{"compound": "Pd5PtAg2", "space_group": "P2/m", "method": "LDA", "remark": "doubtful: it includes the strain energy of another functional's geometry", "energy of mixing from Pt3Ag and Pd3Ag in the R-3m structure [meV/atom]": -13.62}
{"compound": "intermetallic PdPt5Ag2", "space_group": "P2/m", "method": "LDA", "remark": "doubtful: it includes the strain energy of another functional's geometry", "energy of mixing from Pt3Ag and Pd3Ag in the R-3m structure [meV/atom]": -15.15}